Calculated properties

PBEsol ΔSCF on r²SCAN geometries predicts that F substituting for O (FO) in cubic indium sesquioxide (charge +1, atom: O with 4 In at 2.17 to 2.24 Å and 1 F at 2.76 Å, 2.8 Å from the defect) (remark: such values missed their lab check) has a core-level O 1s binding-energy shift (relative to the perfect crystal) of 0.57 eV.

PBEsol on r²SCAN+rVV10 geometries predicts that anatase TiO2 with 1 Ca for Ti and 1 O vacancy in 12 formula units (lowest arrangement found, stress-free, space group Cm, the ideal anatase cell's axes a ≤ b) (remark: not checked against measurements) has a mean Born effective charge of Ti along a of 5.84 e, a mean Born effective charge of Ti along b of 6.16 e, a mean Born effective charge of Ti along c of 5.54 e, a mean Born effective charge of Ca along a of 2.20 e, a mean Born effective charge of Ca along b of 2.91 e and a mean Born effective charge of Ca along c of 2.58 e.

RPA@PBEsol//r²SCAN+rVV10 gives O/m-HfO2(-111) (bare surface) (areal density of adsorbates: 0.76 nm⁻²) (remark: not checked against measurements) an adsorption energy (negative if bound) of -2.31 eV.

scalar-relativistic r²SCAN gives an isolated Na⁰–Cu⁰ atom pair (lowest state found, a positive value means Cu is the positive end of the dipole) a dipole moment (0.15 Å apart) of -4.32 D, a dipole moment (0.2 Å apart) of -4.20 D, a dipole moment (0.25 Å apart) of -3.80 D, a dipole moment (0.3 Å apart) of 0.02 D, a dipole moment (0.35 Å apart) of 0.63 D and a dipole moment (0.4 Å apart) of 1.11 D.